compound, space group, functional, average of the 2 shortest interatomic distances from the O site [angstrom]
C5H10N2O2, #15, HSE06+D3, 1.429